Simulation summary

When SiH adsorbed on the Si-terminated Mo3Si(110) surface pre-covered by 8.9 C nm⁻² (slab area 1.35 × 10⁻¹⁴ cm² per cell) is calculated with RPBE//rev-vdW-DF2 (remark: the same calculation in rev-vdW-DF2 missed its lab check on clean surfaces; the surface itself rearranges; the layer rearranges into a higher form than its reference, and a lower one may exist; an adsorbed state may be short-lived; may include a further rebuilding of the surface), the ΔΔE_ads vs. clean surface (positive = weaker binding) is 0.74 eV.
When SiH2Cl adsorbed on a Co/Si-terminated CoSi(100) slab already carrying 3.2 Me-amd per nm² (1.56 nm² cell, Me-amd: N,N'-dimethylacetamidinate) is calculated with RPBE//rev-vdW-DF2 (remark: the same calculation in rev-vdW-DF2 missed its lab check on clean surfaces; the layer has a lower arrangement that the search missed; the clean surface's cell may differ in width), the ΔΔE_ads vs. clean surface (positive = weaker binding) is 1.24 eV.
When H2O(ads) on Ir(211) (1.6 CH3C5H4/nm² preadsorbed) (slab area 1.82 × 10⁻¹⁴ cm² per cell) is calculated with optB88-vdW//rev-vdW-DF2 (remark: the same calculation in rev-vdW-DF2 missed its lab check on clean surfaces; the clean surface's cell may differ in width), the ΔΔE_ads vs. clean surface (positive = weaker binding) is 0.08 eV.
When Ni(CH2CCH2) on δ-Ni2Si(100) in the b < a < c setting, Ni-terminated, precovered with SiCl (8.6 nm⁻²) (slab area 1.05 × 10⁻¹⁴ cm² per cell) is calculated with optB88-vdW//rev-vdW-DF2 (remark: the same calculation in rev-vdW-DF2 missed its lab check on clean surfaces; the layer has a lower arrangement that the search missed; it binds differently on the clean surface), the ΔΔE_ads vs. clean surface (positive = weaker binding) is 2.27 eV.
When Mo(CH2CHCH2)Cp(CO)2 adsorbed on Mo(110) precovered with 9.1 CO per nm² (slab area 1.75 × 10⁻¹⁴ cm² per cell) is calculated with rev-vdW-DF2 (remark: this method missed its lab check on clean surfaces; it may split as it lands), the ΔΔE_ads vs. clean surface (positive = weaker binding) is 2.19 eV.
We ran optB88-vdW//rev-vdW-DF2 on Si2H6 adsorbed on Si-terminated CoSi2(111) precovered with 3.4 acac per nm² (1.49 nm² cell, acac: acetylacetonate) (remark: the same calculation in rev-vdW-DF2 missed its lab check on clean surfaces; the layer has a lower arrangement that the search missed; the clean surface's cell may differ in width) and found that its ΔΔE_ads vs. clean surface (positive = weaker binding) is 0.04 eV.
We ran r2SCAN+rVV10//rev-vdW-DF2 on HI adsorbed on (112)-oriented, Si-terminated tetragonal WSi2 after prior adsorption of 6.4 I atoms/nm² (slab area 1.24 × 10⁻¹⁴ cm² per cell) (remark: the same calculation in rev-vdW-DF2 missed its lab check on clean surfaces; the surface itself rearranges; an adsorbed state may be short-lived) and found that its ΔΔE_ads vs. clean surface (positive = weaker binding) is 0.05 eV.
When SiH3N(CH3)2 on CH2CHCH2-covered, Si-terminated NiSi2(111) (CH2CHCH2 coverage 5.2 nm⁻²) (slab area 1.15 × 10⁻¹⁴ cm² per cell) is calculated with rev-vdW-DF2 (remark: this method missed its lab check on clean surfaces; the surface itself rearranges; the layer has a lower arrangement that the search missed; the search may have missed a lower arrangement of the layer; it binds differently on the clean surface), the ΔΔE_ads vs. clean surface (positive = weaker binding) is 0.42 eV.
We ran optB88-vdW//rev-vdW-DF2 on SiH3Cl on silicon-terminated tetragonal MoSi2(112) with a pre-existing (CH3)3CN coverage of 2.4 per nm² (slab area 1.65 × 10⁻¹⁴ cm² per cell) (remark: the same calculation in rev-vdW-DF2 missed its lab check on clean surfaces; the clean surface's cell may differ in width) and found that its ΔΔE_ads vs. clean surface (positive = weaker binding) is -0.05 eV.
We ran r2SCAN+rVV10//rev-vdW-DF2 on AlH(CH3)2_ad on the CoAl(110) facet terminated by both Al and Co and already bearing CO at a surface density of 6.6 nm⁻² (slab area 0.91 × 10⁻¹⁴ cm² per cell) (remark: the same calculation in rev-vdW-DF2 missed its lab check on clean surfaces; an adsorbed state may be short-lived; it may split as it lands; the slab's lower magnetic state isn't used) and found that its ΔΔE_ads vs. clean surface (positive = weaker binding) is 0.46 eV.
When atomic hydrogen on Ru(10-15) with a preadsorbed 1,3-CHD coverage of 1.8 nm⁻² (1.69 nm² cell, chd: 1,3-cyclohexadiene) is calculated with r2SCAN+rVV10//rev-vdW-DF2 (remark: the same calculation in rev-vdW-DF2 missed its lab check on clean surfaces; the clean surface's cell may differ in width), the ΔΔE_ads vs. clean surface (positive = weaker binding) is 0.00 eV.
When SiH3Cl adsorbed on Si-terminated IrSi(011) (axes b < a < c) precovered with 2.5 CH2CHCH2 per nm² (slab area 1.57 × 10⁻¹⁴ cm² per cell) is calculated with rev-vdW-DF2 (remark: this method missed its lab check on clean surfaces; an adsorbed state may be short-lived), the ΔΔE_ads vs. clean surface (positive = weaker binding) is 0.08 eV.
When CH4 adsorbed on Al-terminated Al3Ta(110) precovered with 17.9 Ta per nm² (1.4 nm² cell) is calculated with RPBE//rev-vdW-DF2 (remark: the same calculation in rev-vdW-DF2 missed its lab check on clean surfaces; it binds differently on the clean surface), the ΔΔE_ads vs. clean surface (positive = weaker binding) is -0.01 eV.
When CH3CH2O adsorbed on Rh(111) precovered with 1.9 acac per nm² (1.57 nm² cell, acac: acetylacetonate) is calculated with r2SCAN+rVV10//rev-vdW-DF2 (remark: the same calculation in rev-vdW-DF2 missed its lab check on clean surfaces; the slab's lower magnetic state isn't used; the clean surface's cell may differ in width), the ΔΔE_ads vs. clean surface (positive = weaker binding) is 0.11 eV.
When AlH(CH3)2 adsorbed on Al-terminated Al3Ti(110) precovered with 8.6 CH3 per nm² (1.4 nm² cell) is calculated with RPBE//rev-vdW-DF2 (remark: the same calculation in rev-vdW-DF2 missed its lab check on clean surfaces; an adsorbed state may be short-lived; the layer has a lower arrangement that the search missed; the layer is metastable; it binds differently on the clean surface), the ΔΔE_ads vs. clean surface (positive = weaker binding) is 0.88 eV.
When Ni(dmap)2 adsorbed on Ni/Si-terminated NiSi(111) precovered with 2.6 Si per nm² (1.54 nm² cell, dmap: 1-dimethylamino-2-propoxide) is calculated with r2SCAN+rVV10//rev-vdW-DF2 (remark: the same calculation in rev-vdW-DF2 missed its lab check on clean surfaces; an adsorbed state may be short-lived; the clean surface was searched harder than the layer; it binds differently on the clean surface), the ΔΔE_ads vs. clean surface (positive = weaker binding) is 3.02 eV.